Relaxed structures from a DFT study of a Si vacancy near the interface of Al2O3 on 4H-SiC(0001)

They can include metastable forms and reference structures, such as a clean host or a free molecule. Learned potentials proposed many of the starting structures, and made any amorphous part.

A periodic cell (Al50C75H4O81Si74, charge -2, net moment 2 μB), relaxed in r2SCAN:
284
Lattice="11.0974 0 0 -0.4268 11.0892 0 0.2194 0.2714 24.2736" pbc="T T T"
Si 3.921 9.122 0.112
C 5.678 9.629 0.082
C 8.194 0.785 0.165
C 4.275 4.408 0.191
C 6.478 6.643 0.19
C 0.479 8.195 0.223
C 0.057 0.108 0.342
C 5.16 1.478 0.331
C 10.332 3.091 0.271
C 7.301 3.72 0.273
C 8.705 8.891 0.283
C 2.217 2.29 0.396
C 1.303 5.227 0.432
C 9.462 5.971 0.466
C 3.486 7.401 0.48
Si 6.488 0.229 0.792
Si 8.604 2.503 0.832
Si 4.774 6.139 0.818
Si 6.889 8.395 0.764
Si 0.454 1.844 0.935
Si 5.59 3.234 0.87
Si 7.717 5.443 0.91
Si 1.739 7 0.912
Si 8.999 10.666 0.921
Si 3.497 1.011 1.041
Si 2.643 4.023 1.042
Si 9.923 7.69 1.025
Si 0.889 9.881 0.953
C 2.777 10.219 1.027
Si 10.705 4.737 1.103
C 3.34 9.651 2.388
C 7.058 8.472 2.634
C 6.421 0.278 2.728
C 4.7 6.014 2.688
C 0.45 1.821 2.829
C 8.573 2.513 2.768
C 5.583 3.248 2.785
C 7.715 5.46 2.808
C 1.717 6.975 2.817
C 0.743 9.95 2.844
C 8.949 10.67 2.814
C 3.415 1.159 2.886
C 2.58 4.047 2.889
C 10.694 4.742 2.932
C 9.866 7.693 2.882
Si 9.831 1.296 3.431
Si 6.859 2.005 3.386
Si 6.018 4.986 3.433
Si 8.116 7.19 3.425
Si 2.064 8.719 3.393
Si 7.241 10.136 3.401
Si 4.28 10.953 3.371
Si 1.702 0.574 3.45
Si 3.883 2.834 3.483
Si 0.885 3.517 3.5
Si 8.969 4.228 3.46
Si 3.041 5.788 3.45
Si 0.034 6.476 3.502
Si 10.197 9.439 3.477
C 1.726 0.553 5.341
C 9.841 1.291 5.336
C 6.853 2.013 5.306
C 6.006 4.981 5.33
C 3.023 5.739 5.344
C 8.132 7.199 5.33
C 2.164 8.693 5.297
C 7.274 10.147 5.308
C 4.289 10.885 5.277
C 3.88 2.785 5.366
C 0.89 3.507 5.378
C 8.983 4.236 5.355
C 0.034 6.469 5.38
C 5.149 7.937 5.414
C 10.252 9.427 5.362
Si 6.423 0.28 5.92
Si 3.446 1.037 5.93
Si 4.74 6.246 5.934
Si 6.824 8.421 5.926
Si 3.893 9.15 5.906
Si 0.879 9.911 5.945
Si 0.452 1.778 5.964
Si 8.55 2.511 5.954
Si 5.593 3.264 5.953
Si 2.603 4.017 5.972
Si 10.696 4.737 5.976
Si 7.704 5.481 5.957
Si 1.751 6.967 5.96
Si 9.83 7.7 5.965
Si 8.969 10.651 5.952
C 6.422 0.285 7.824
C 3.449 1.035 7.826
C 0.461 1.769 7.85
C 5.596 3.26 7.847
C 7.718 5.48 7.85
C 9.846 7.698 7.85
C 3.866 9.177 7.844
C 0.89 9.898 7.838
C 8.984 10.653 7.844
C 8.551 2.512 7.853
C 2.6 4 7.861
C 10.7 4.731 7.862
C 4.732 6.205 7.861
C 1.747 6.952 7.856
C 6.864 8.431 7.855
Si 5.16 1.53 8.447
Si 8.119 0.778 8.465
Si 2.176 2.268 8.46
Si 10.267 2.996 8.462
Si 7.292 3.771 8.493
Si 4.315 4.489 8.478
Si 1.315 5.223 8.484
Si 9.421 5.979 8.481
Si 6.44 6.707 8.491
Si 3.46 7.45 8.476
Si 0.46 8.174 8.476
Si 8.558 8.924 8.479
Si 5.577 9.65 8.487
Si 2.596 10.402 8.467
Si 10.704 11.124 8.458
C 5.162 1.537 10.324
C 10.261 2.978 10.343
C 10.716 11.108 10.348
C 8.111 0.769 10.371
C 2.183 2.267 10.37
C 7.302 3.783 10.422
C 4.316 4.474 10.383
C 1.314 5.197 10.395
C 9.443 5.989 10.357
C 6.453 6.696 10.392
C 3.449 7.443 10.389
C 0.475 8.159 10.379
C 8.566 8.928 10.365
C 5.576 9.651 10.424
C 2.596 10.411 10.375
Si 0.463 1.753 10.923
Si 8.549 2.492 10.919
Si 8.993 10.643 10.95
Si 6.398 0.296 11.011
Si 3.469 1.045 10.958
Si 5.598 3.245 10.979
Si 2.609 3.986 10.967
Si 10.676 4.714 10.977
Si 4.748 6.21 10.983
Si 1.746 6.912 10.985
Si 9.853 7.709 10.991
Si 3.865 9.168 11.006
Si 0.902 9.881 10.977
Si 7.771 5.53 11.076
Si 6.869 8.413 11.051
H 0.493 1.71 12.401
H 4.701 6.179 12.479
O 3.589 1.119 12.626
O 8.451 2.425 12.583
O 2.744 3.975 12.648
O 10.559 4.626 12.561
O 1.847 6.859 12.65
O 9.771 7.866 12.647
O 0.912 9.704 12.633
O 9.102 10.714 12.591
O 6.213 0.411 12.659
O 5.57 3.122 12.659
O 7.994 5.684 12.711
O 6.931 8.277 12.653
O 3.731 9.279 12.671
Al 3.923 2.795 13.6
Al 8.123 7.393 13.613
Al 4.276 10.926 13.593
Al 6.92 2.26 13.71
Al 9.318 4.065 13.682
Al 2.109 8.477 13.658
Al 10.212 9.386 13.718
Al 9.596 1.001 13.815
Al 2.593 5.402 13.917
O 10.319 2.592 14.194
O 10.513 11.073 14.483
O 7.977 0.983 14.631
O 4.971 1.693 14.634
O 7.693 3.715 14.586
O 3.943 4.324 14.719
O 2.95 7.065 14.713
O 8.774 8.825 14.668
O 2.795 10.18 14.703
O 2.055 1.685 14.812
O 0.568 8.708 14.759
O 1.272 4.564 14.922
Al 1.156 11.038 14.859
Al 0.732 2.811 15.055
O 9.726 5.193 15.067
O 5.241 10.367 15.18
O 7.6 6.784 15.29
Al 7.85 5.072 15.756
Al 6.728 11.146 15.842
Al 0.13 5.522 15.902
Al 3.943 9.531 16.117
Al 4.697 1.29 16.331
Al 8.192 8.342 16.288
Al 4.436 4.321 16.408
Al 2.97 7.117 16.473
O 1.067 6.853 16.626
Al 0.494 8.602 16.559
O 0.742 10.59 16.618
O 11.106 2.37 16.662
O 4.649 7.931 16.737
O 6.197 4.253 16.773
O 6.354 1.324 16.89
O 2.423 8.812 16.948
O 7.508 9.995 16.904
O 3.914 2.72 17.05
O 9.844 8.46 17.145
O 3.269 5.482 17.222
O 8.762 5.027 17.331
O 3.649 10.945 17.258
Al 0.347 0.868 17.49
O 0.239 4.734 17.519
Al 9.965 3.562 17.655
O 8.565 2.482 17.81
Al 6.866 2.822 17.751
O 7.311 7.499 17.812
Al 2.007 10.361 18.014
Al 1.782 5.205 18.255
Al 5.501 7.74 18.316
O 1.912 0.996 18.382
Al 8.567 6.391 18.431
O 9.811 11.267 18.512
Al 3.153 2.225 18.564
O 0.761 9.03 18.693
Al 7.303 10.216 18.703
Al 10.053 8.9 18.943
O 5.659 9.514 18.87
O 2.199 3.632 19.08
O 4.519 1.41 19.336
Al 9.211 1.432 19.332
O 10.41 2.862 19.26
O 7.53 0.739 19.392
O 6.299 3.28 19.44
O 9.844 7.143 19.407
O 3.747 7.724 19.395
Al 4.496 10.752 19.427
O 5.594 6.209 19.454
O 1.573 6.324 19.611
Al 2.012 8.061 19.591
O 8.475 9.341 19.673
O 2.858 10.044 19.724
O 8.231 5.371 19.833
Al 6.593 4.906 20.03
Al 0.783 3.157 20.072
Al 5.824 1.892 20.643
Al 4.462 6.828 20.72
O 1.302 1.759 20.93
Al 9.385 6.242 20.983
O 9.692 1.081 21.127
O 5.052 11.139 21.116
O 0.614 4.408 21.226
O 10.583 9.668 21.175
O 1.833 8.235 21.413
Al 1.457 6.032 21.476
Al 8.681 9.202 21.483
Al 2.691 9.787 21.545
Al 0.247 0.373 21.575
O 4.319 2.711 21.561
O 3.398 5.635 21.583
O 8.201 7.421 21.655
O 5.546 7.88 21.705
O 6.452 5.102 21.832
O 10.889 6.843 21.806
Al 2.793 1.707 21.917
O 7.239 2.297 21.857
O 7.404 10.336 21.954
O 9.222 4.689 22.119
O 1.904 11.14 22.206
Al 5.7 9.835 22.287
Al 8.398 0.922 22.39
Al 6.761 6.85 22.504
Al 7.649 3.922 22.599
Al 3.897 4.19 22.625
Al 0.05 8.467 22.551
O 3.924 9.518 22.707
Al 10.847 4.289 22.802
O 11.063 0.575 23.24
O 2.548 2.892 23.204
O 9.428 9.061 23.165
O 1.245 5.349 23.267
H 5.307 1.758 23.512
H 9.726 6.307 23.654

A periodic cell (Al50C75H4O81Si74, charge -4), relaxed in r2SCAN:
284
Lattice="11.0974 0 0 -0.4268 11.0892 0 0.2194 0.2714 24.2736" pbc="T T T"
C 8.218 0.746 0.138
C 4.312 4.34 0.132
C 10.351 3.033 0.233
C 7.332 3.681 0.232
C 6.536 6.587 0.213
C 3.498 7.37 0.172
C 8.751 8.85 0.217
C 5.697 9.554 0.154
C 0.114 0.033 0.296
C 5.193 1.427 0.316
C 0.504 8.133 0.259
C 2.248 2.239 0.373
C 1.333 5.163 0.402
C 9.496 5.922 0.445
Si 6.513 0.195 0.813
Si 8.626 2.469 0.812
Si 4.79 6.083 0.783
Si 6.973 8.328 0.821
Si 0.489 1.785 0.898
Si 5.613 3.19 0.85
Si 7.752 5.397 0.92
Si 1.779 6.946 0.883
Si 4.122 8.973 0.871
Si 9.041 10.613 0.88
Si 3.523 0.949 1.024
Si 2.686 3.974 1.018
Si 9.949 7.65 1.025
Si 0.943 9.829 0.969
C 2.78 10.201 1.017
Si 10.738 4.689 1.078
C 3.476 9.549 2.445
C 4.704 6.068 2.596
C 7.084 8.452 2.609
C 6.456 0.255 2.724
C 8.601 2.493 2.742
C 0.482 1.788 2.794
C 5.617 3.226 2.76
C 7.738 5.44 2.793
C 1.776 6.95 2.778
C 9.002 10.668 2.777
C 3.453 1.139 2.874
C 2.596 4.016 2.863
C 10.721 4.712 2.904
C 9.906 7.659 2.872
C 0.787 9.911 2.851
Si 5.979 5.025 3.34
Si 7.285 10.076 3.341
Si 1.741 0.545 3.428
Si 9.867 1.276 3.398
Si 6.882 1.987 3.359
Si 3.909 2.817 3.447
Si 8.986 4.217 3.434
Si 3.121 5.77 3.376
Si 8.123 7.206 3.375
Si 2.126 8.698 3.388
Si 10.23 9.416 3.448
Si 4.3 10.931 3.373
Si 0.918 3.488 3.465
Si 0.086 6.455 3.462
C 1.747 0.544 5.327
C 9.863 1.282 5.312
C 6.874 2.01 5.283
C 3.899 2.778 5.341
C 9.002 4.228 5.33
C 6.009 4.99 5.277
C 3.05 5.732 5.303
C 0.059 6.456 5.349
C 8.145 7.197 5.298
C 2.182 8.681 5.295
C 10.27 9.418 5.341
C 7.297 10.138 5.274
C 4.307 10.884 5.279
C 0.91 3.494 5.351
C 5.154 7.949 5.415
Si 6.446 0.271 5.884
Si 3.468 1.034 5.91
Si 0.472 1.77 5.938
Si 8.57 2.505 5.92
Si 5.611 3.276 5.906
Si 2.627 4.019 5.931
Si 10.716 4.729 5.939
Si 7.707 5.483 5.899
Si 4.758 6.274 5.891
Si 1.779 6.953 5.921
Si 9.841 7.688 5.923
Si 6.814 8.413 5.885
Si 3.924 9.133 5.895
Si 0.899 9.898 5.921
Si 8.981 10.639 5.917
C 6.436 0.284 7.799
C 3.46 1.039 7.816
C 0.475 1.77 7.835
C 8.566 2.51 7.828
C 5.61 3.261 7.818
C 2.613 3.999 7.836
C 10.714 4.729 7.839
C 7.73 5.48 7.811
C 4.744 6.2 7.842
C 1.762 6.947 7.831
C 9.862 7.696 7.821
C 6.885 8.431 7.835
C 3.867 9.187 7.846
C 0.901 9.899 7.827
C 8.997 10.652 7.821
Si 8.128 0.777 8.433
Si 5.174 1.531 8.416
Si 2.191 2.273 8.44
Si 10.278 2.996 8.437
Si 7.306 3.775 8.449
Si 4.328 4.494 8.443
Si 9.431 5.98 8.442
Si 3.473 7.448 8.446
Si 0.473 8.169 8.445
Si 8.569 8.921 8.447
Si 10.714 11.124 8.432
Si 1.331 5.224 8.453
Si 6.451 6.707 8.451
Si 5.589 9.645 8.45
Si 2.606 10.408 8.455
C 8.11 0.776 10.345
C 5.171 1.545 10.306
C 10.265 2.984 10.332
C 9.453 5.997 10.328
C 8.575 8.933 10.341
C 10.719 11.114 10.329
C 2.192 2.278 10.367
C 7.316 3.792 10.384
C 4.323 4.476 10.357
C 1.327 5.205 10.374
C 6.466 6.694 10.366
C 3.452 7.439 10.369
C 0.482 8.161 10.359
C 5.581 9.649 10.387
C 2.599 10.426 10.38
Si 0.469 1.758 10.904
Si 8.546 2.497 10.897
Si 5.615 3.26 10.928
Si 10.69 4.727 10.945
Si 8.99 10.651 10.913
Si 6.397 0.289 10.984
Si 3.481 1.064 10.961
Si 2.62 4 10.95
Si 7.785 5.532 11.041
Si 4.758 6.212 10.951
Si 1.752 6.919 10.97
Si 9.857 7.72 10.969
Si 6.872 8.415 11.008
Si 3.87 9.162 10.961
Si 0.899 9.884 10.956
H 0.498 1.708 12.382
H 4.713 6.181 12.449
O 10.594 4.676 12.534
O 6.175 0.356 12.626
O 3.627 1.161 12.648
O 8.42 2.437 12.568
O 5.603 3.191 12.612
O 2.765 4.018 12.644
O 1.83 6.874 12.647
O 9.752 7.893 12.635
O 6.916 8.274 12.615
O 3.739 9.253 12.628
O 0.874 9.694 12.611
O 9.065 10.74 12.556
O 8.028 5.676 12.687
Al 4.244 10.834 13.487
Al 3.999 2.903 13.565
Al 9.33 4.155 13.645
Al 8.126 7.432 13.572
Al 9.554 1.072 13.743
Al 2.021 8.51 13.674
Al 10.167 9.45 13.696
Al 6.898 2.364 13.753
Al 2.555 5.45 13.92
O 10.305 2.654 14.126
O 10.475 11.15 14.412
O 7.955 1.039 14.616
O 7.724 3.782 14.599
O 8.706 8.912 14.633
O 2.719 10.171 14.604
O 5.114 1.946 14.651
O 3.929 4.406 14.74
O 2.895 7.11 14.732
O 0.478 8.787 14.787
O 2.019 1.716 14.86
O 1.259 4.589 14.95
Al 1.094 11.079 14.866
Al 0.691 2.843 15.033
O 9.755 5.257 15.048
O 5.17 10.44 15.129
O 7.605 6.832 15.242
Al 7.918 5.15 15.743
Al 6.676 11.196 15.794
Al 0.133 5.529 15.974
Al 3.843 9.629 16.081
Al 8.136 8.401 16.243
Al 4.721 1.418 16.275
Al 4.432 4.422 16.43
Al 2.853 7.191 16.492
O 10.955 2.445 16.611
O 0.987 6.92 16.614
Al 0.375 8.644 16.624
O 0.589 10.703 16.605
O 6.222 4.399 16.756
O 4.538 8.006 16.848
O 6.383 1.404 16.889
O 2.331 8.912 16.852
O 7.371 10.031 16.898
O 3.467 11.142 17.004
O 4.044 2.81 17.167
O 9.701 8.469 17.157
O 8.88 5.115 17.312
O 3.245 5.559 17.263
Al 0.23 0.989 17.53
O 0.338 4.75 17.626
Al 6.821 2.961 17.721
Al 10.01 3.621 17.729
O 7.268 7.462 17.724
Al 1.922 10.488 17.855
O 8.509 2.663 18.036
O 1.845 1.154 18.318
Al 5.602 7.782 18.281
Al 1.871 5.215 18.422
Al 8.623 6.509 18.386
O 10.062 0.207 18.475
Al 3.27 2.147 18.628
O 0.602 9.053 18.574
Al 7.133 10.319 18.699
O 5.538 9.517 18.864
Al 9.932 9.088 19.009
O 10.582 2.703 19.201
O 2.346 3.604 19.192
Al 9.134 1.499 19.38
O 6.146 3.475 19.369
O 9.841 7.23 19.43
O 2.628 10.105 19.393
O 7.388 0.831 19.51
O 4.597 1.178 19.476
O 5.348 6.482 19.571
O 8.204 9.285 19.596
O 1.706 6.474 19.687
Al 4.289 10.419 19.747
O 8.115 5.511 19.76
Al 1.823 8.422 19.819
Al 6.444 5.142 19.991
Al 0.939 2.936 20.092
Al 5.874 2.066 20.489
O 3.508 8.248 20.453
O 10.257 9.817 20.799
Al 9.429 6.254 20.938
O 1.411 1.486 20.964
O 9.612 1.228 21.168
O 0.642 4.247 21.18
Al 4.367 7.012 21.254
Al 8.633 9.192 21.409
Al 11.158 0.327 21.486
O 4.375 2.631 21.524
Al 1.504 5.837 21.461
O 1.394 8.823 21.523
O 4.652 10.329 21.464
O 3.393 5.503 21.613
O 8.317 7.404 21.697
O 7.182 2.317 21.798
O 6.473 5.139 21.802
O 10.989 6.766 21.771
O 5.809 7.894 21.867
Al 2.91 1.502 22.015
O 9.233 4.66 22.017
O 7.389 10.36 21.958
Al 3.004 9.437 22.062
Al 8.307 0.951 22.404
Al 5.872 9.602 22.493
Al 7.643 3.932 22.555
Al 3.91 4.063 22.623
Al 6.939 6.78 22.589
Al 0.094 8.376 22.647
O 2.541 11.022 22.593
Al 10.839 4.219 22.767
O 3.539 7.943 22.976
O 0.262 0.421 23.149
O 9.534 9.109 23.051
O 2.582 2.81 23.166
O 1.246 5.247 23.237
H 5.336 1.686 23.498
H 9.749 6.259 23.632

A periodic cell (Al50C75H4O81Si74, charge -3, net moment 1 μB), relaxed in r2SCAN:
284
Lattice="11.0974 0 0 -0.4268 11.0892 0 0.2194 0.2714 24.2736" pbc="T T T"
C 8.218 0.75 0.135
C 4.311 4.349 0.149
C 5.697 9.561 0.147
C 10.352 3.038 0.229
C 7.333 3.685 0.227
C 6.539 6.591 0.202
C 3.497 7.388 0.177
C 8.752 8.855 0.212
C 0.114 0.037 0.295
C 5.191 1.434 0.315
C 0.501 8.14 0.256
C 2.251 2.245 0.37
C 1.332 5.171 0.398
C 9.495 5.927 0.443
Si 4.796 6.096 0.717
Si 6.514 0.202 0.806
Si 8.629 2.471 0.806
Si 5.62 3.191 0.846
Si 6.976 8.336 0.806
Si 0.489 1.79 0.892
Si 7.756 5.396 0.912
Si 1.772 6.955 0.879
Si 4.118 8.999 0.863
Si 9.041 10.619 0.876
Si 3.522 0.956 1.024
Si 2.676 3.977 1.011
Si 9.949 7.654 1.02
Si 0.938 9.835 0.967
C 2.775 10.209 1.022
Si 10.737 4.692 1.073
C 3.475 9.55 2.451
C 4.703 6.009 2.591
C 7.054 8.431 2.607
C 6.449 0.259 2.72
C 8.601 2.494 2.739
C 0.483 1.794 2.79
C 5.612 3.234 2.757
C 7.747 5.437 2.791
C 1.772 6.961 2.78
C 0.781 9.917 2.85
C 8.991 10.659 2.774
C 3.449 1.144 2.874
C 2.612 4.03 2.858
C 10.726 4.717 2.9
C 9.899 7.664 2.868
Si 7.271 10.073 3.343
Si 1.737 0.549 3.431
Si 9.863 1.273 3.398
Si 6.887 1.985 3.363
Si 8.997 4.212 3.437
Si 6.031 4.989 3.38
Si 3.07 5.775 3.418
Si 8.124 7.202 3.38
Si 2.116 8.711 3.395
Si 4.295 10.936 3.377
Si 3.909 2.815 3.457
Si 0.916 3.493 3.468
Si 0.075 6.46 3.467
Si 10.226 9.419 3.451
C 1.744 0.543 5.327
C 9.859 1.278 5.309
C 6.872 2.007 5.282
C 3.898 2.776 5.344
C 9.002 4.225 5.33
C 6.012 4.983 5.288
C 3.042 5.728 5.316
C 0.054 6.456 5.35
C 8.141 7.192 5.296
C 2.175 8.681 5.296
C 10.265 9.416 5.34
C 7.288 10.131 5.271
C 4.304 10.88 5.279
C 0.909 3.492 5.35
C 5.143 7.931 5.392
Si 6.442 0.266 5.889
Si 3.464 1.029 5.916
Si 0.468 1.766 5.942
Si 8.569 2.501 5.925
Si 5.609 3.264 5.92
Si 2.621 4.009 5.944
Si 10.715 4.727 5.946
Si 7.714 5.48 5.912
Si 4.753 6.264 5.91
Si 1.768 6.957 5.935
Si 9.837 7.688 5.929
Si 6.809 8.405 5.886
Si 3.915 9.128 5.896
Si 0.892 9.899 5.927
Si 8.976 10.635 5.92
C 6.433 0.28 7.799
C 3.457 1.036 7.816
C 0.471 1.767 7.835
C 8.564 2.507 7.827
C 5.608 3.257 7.821
C 2.609 3.995 7.839
C 10.712 4.726 7.839
C 7.728 5.476 7.814
C 4.74 6.194 7.843
C 1.757 6.945 7.835
C 9.857 7.693 7.821
C 6.876 8.426 7.828
C 3.865 9.18 7.84
C 0.897 9.896 7.826
C 8.992 10.649 7.819
Si 8.125 0.775 8.437
Si 5.171 1.526 8.422
Si 2.186 2.267 8.446
Si 10.275 2.993 8.442
Si 9.429 5.978 8.448
Si 8.563 8.918 8.447
Si 10.709 11.12 8.435
Si 7.305 3.77 8.456
Si 4.324 4.487 8.451
Si 1.327 5.22 8.46
Si 6.448 6.703 8.457
Si 3.469 7.444 8.451
Si 0.468 8.168 8.45
Si 5.585 9.642 8.453
Si 2.603 10.403 8.457
C 8.107 0.773 10.345
C 5.168 1.541 10.306
C 10.262 2.981 10.333
C 9.45 5.994 10.329
C 8.569 8.93 10.338
C 10.716 11.111 10.328
C 2.189 2.274 10.368
C 7.314 3.789 10.385
C 4.32 4.473 10.358
C 1.324 5.201 10.375
C 6.462 6.692 10.365
C 3.449 7.435 10.368
C 0.478 8.158 10.359
C 5.578 9.646 10.383
C 2.597 10.421 10.377
Si 0.466 1.754 10.907
Si 8.543 2.494 10.901
Si 5.612 3.256 10.932
Si 10.687 4.724 10.948
Si 8.987 10.649 10.916
Si 6.395 0.285 10.986
Si 3.479 1.059 10.964
Si 2.617 3.996 10.955
Si 7.782 5.531 11.044
Si 4.755 6.209 10.955
Si 1.748 6.915 10.973
Si 9.853 7.717 10.971
Si 6.868 8.413 11.009
Si 3.867 9.159 10.963
Si 0.897 9.88 10.957
H 0.495 1.705 12.384
O 10.591 4.675 12.536
H 4.712 6.179 12.451
O 6.173 0.347 12.624
O 3.625 1.155 12.648
O 8.419 2.437 12.569
O 5.6 3.188 12.613
O 2.762 4.015 12.644
O 1.829 6.871 12.647
O 9.748 7.893 12.633
O 6.912 8.275 12.615
O 3.737 9.249 12.627
O 0.874 9.69 12.61
O 9.065 10.739 12.556
O 8.022 5.68 12.687
Al 4.244 10.829 13.488
Al 3.994 2.899 13.57
Al 8.123 7.435 13.573
Al 9.556 1.069 13.746
Al 9.333 4.151 13.651
Al 2.019 8.505 13.677
Al 10.17 9.449 13.698
Al 6.898 2.368 13.758
Al 2.555 5.448 13.922
O 10.308 2.651 14.128
O 10.481 11.149 14.41
O 7.955 1.039 14.615
O 7.727 3.783 14.601
O 8.706 8.915 14.632
O 2.718 10.17 14.604
O 5.117 1.947 14.651
O 3.929 4.406 14.738
O 2.894 7.11 14.731
O 0.478 8.778 14.786
O 2.027 1.722 14.858
Al 1.1 11.085 14.865
Al 0.694 2.845 15.035
O 1.26 4.59 14.951
O 9.756 5.257 15.05
O 5.169 10.441 15.13
O 7.607 6.835 15.245
Al 7.92 5.153 15.743
Al 6.678 11.194 15.792
Al 0.135 5.53 15.974
Al 3.842 9.631 16.08
Al 8.14 8.403 16.241
Al 4.724 1.416 16.273
Al 4.435 4.422 16.427
Al 2.857 7.191 16.491
O 10.959 2.443 16.613
O 0.991 6.918 16.622
Al 0.38 8.642 16.622
O 0.593 10.704 16.604
O 6.225 4.402 16.755
O 4.542 8.009 16.842
O 6.385 1.401 16.89
O 2.333 8.912 16.855
O 7.376 10.033 16.9
O 3.47 11.142 17.009
O 4.048 2.81 17.163
O 9.704 8.468 17.158
O 8.88 5.113 17.314
O 3.251 5.561 17.264
Al 0.232 0.986 17.528
O 0.338 4.75 17.627
Al 6.827 2.962 17.709
Al 10.013 3.62 17.728
O 7.275 7.465 17.726
Al 1.923 10.489 17.856
O 8.513 2.656 18.032
O 1.844 1.155 18.322
Al 5.61 7.788 18.265
Al 1.872 5.218 18.414
Al 8.634 6.513 18.38
O 9.643 11.292 18.485
Al 3.27 2.151 18.62
O 0.605 9.059 18.577
Al 7.135 10.323 18.697
O 5.543 9.518 18.864
Al 9.935 9.094 19.004
O 10.579 2.709 19.208
O 2.352 3.608 19.191
Al 9.139 1.502 19.379
O 6.158 3.473 19.363
O 9.846 7.237 19.431
O 2.63 10.108 19.397
O 7.386 0.834 19.52
O 4.595 1.185 19.48
O 5.355 6.478 19.562
O 8.21 9.296 19.599
O 1.714 6.477 19.687
Al 4.292 10.428 19.736
O 8.125 5.518 19.761
Al 1.827 8.426 19.816
Al 6.457 5.135 19.978
Al 0.945 2.939 20.087
Al 5.891 2.061 20.477
O 3.511 8.25 20.454
O 10.266 9.806 20.821
Al 9.436 6.26 20.931
O 1.418 1.494 20.971
O 9.616 1.224 21.169
O 0.652 4.251 21.18
Al 4.394 6.996 21.186
Al 8.632 9.195 21.404
Al 11.165 0.331 21.483
O 4.393 2.64 21.532
Al 1.508 5.847 21.454
O 1.405 8.825 21.525
O 4.652 10.335 21.456
O 3.407 5.515 21.619
O 8.322 7.407 21.696
O 7.19 2.318 21.799
O 6.473 5.137 21.797
O 10.992 6.771 21.774
O 5.804 7.888 21.861
Al 2.925 1.508 22.008
O 9.237 4.664 22.019
O 7.387 10.358 21.963
Al 3.011 9.445 22.056
Al 8.31 0.95 22.396
Al 7.651 3.931 22.544
Al 5.866 9.6 22.48
Al 3.921 4.072 22.614
Al 6.943 6.778 22.569
Al 0.09 8.393 22.63
O 2.55 11.032 22.604
Al 10.845 4.222 22.757
O 3.548 7.978 23.001
O 0.255 0.412 23.15
O 9.521 9.108 23.061
O 2.599 2.819 23.168
O 1.251 5.252 23.237
H 5.334 1.697 23.497
H 9.75 6.262 23.63
